1. Mo3Si in Pm-3n, interstitial S, under 1 bar of S2, if no compound forms: r2SCAN+rVV10 on rescaled r2SCAN geometries (remark: not checked against measurements) log10 of the equilibrium concentration of dissolved S in atoms per host atom at 100 °C -71.7, log10 of the equilibrium concentration of dissolved S in atoms per host atom at 400 °C -41.7, log10 of the equilibrium concentration of dissolved S in atoms per host atom at 800 °C -27.7
2. hexagonal Ru in P6$_3$/mmc, one sulfur atom captured by a single vacancy, vacancies in equilibrium, under 1 bar each of H2S and H2, if no compound forms: PBEsol on rescaled r2SCAN geometries (remark: not checked against measurements) log10 of the equilibrium concentration of dissolved S in atoms per host atom at 100 °C -25.2, log10 of the equilibrium concentration of dissolved S in atoms per host atom at 400 °C -14.5, log10 of the equilibrium concentration of dissolved S in atoms per host atom at 800 °C -9.3
3. hexagonal Ti in P6$_3$/mmc, S$_{i}$, under 1 bar each of H2S and H2, if no compound forms: RPBE on rescaled r2SCAN geometries (remark: not checked against measurements; beyond the dilute limit, so only a formal value) log10 of the equilibrium concentration of dissolved S in atoms per host atom at 100 °C 15.3, log10 of the equilibrium concentration of dissolved S in atoms per host atom at 400 °C 7.2, log10 of the equilibrium concentration of dissolved S in atoms per host atom at 800 °C 3.6
4. hexagonal tantalum nitride TaN in P$\bar{6}$m2, S$_{i}$, S takes a site of N and pushes that atom out, under 1 bar each of H2S and H2, if no compound forms: RPBE on rescaled r2SCAN geometries (remark: not checked against measurements; the small cell strains the interstitial, raising its energy) log10 of the equilibrium concentration of dissolved S in atoms per host atom at 100 °C -94.2, log10 of the equilibrium concentration of dissolved S in atoms per host atom at 400 °C -53.4, log10 of the equilibrium concentration of dissolved S in atoms per host atom at 800 °C -34.4